{"formula": "Zr₃Co₂RuGa₃", "sg": "P6̄2m", "xc": "r²SCAN with spin–orbit coupling", "local orbital moment on Co for spin quantisation along the c axis [μ_B]": 0.046, "m_orb(Co) for M ∥ a [μ_B]": 0.049}